Simulation summary

HISS gives V_Ga near the interface of Al₂O₃ with the As-terminated (001) face of In₀.₅Ga₀.₅As (IF 1, upper As-terminated (001) In₀.₅Ga₀.₅As face against Al₂O₃, depth 5.4 Å in In₀.₅Ga₀.₅As, NN: 4 As) (remark: one site in one model; one charge is only metastable; the defect moves or rebonds away from this site; not converged with the cell's size; the same calculation in HSE06 missed its lab check) a defect transition level (+1/0) above E_V of In₀.₅Ga₀.₅As of 1.05 eV.